First-principles data

We ran LDA on YAl2Ga2N5 [R3m] and found that its formation energy is -1.22 eV per atom.

We ran PET-MAD-S 1.6 (machine-learned potential) on CuPtSn8 [C222] and found that its formation energy is -0.03 eV per atom.